Cu [Fm-3m] (+1.5% biaxial strain in the (110) plane, other dimensions held) was studied in PBEsol, where its calculated band gap equals 0.00 eV. When unstrained Cu (Fm-3m) is measured, the band gap is 0 eV (a metal, no gap).